{"compound": "polar Pca2₁ ZrO2 containing La on 12.5% of cation sites together with compensating O-site vacancies on 3.12% of O sites", "system": "-2% biaxial strain relative to the polar phase's (001) plane, lowest-energy orientation for this phase, one Zr28La4O62 SQS cell", "method": "DFT (LDA)", "remark": "not checked against measurements; the best-oriented polar phase is strongly distorted", "energy difference ΔE w.r.t. the monoclinic (m) film [meV per formula unit]": -54.6}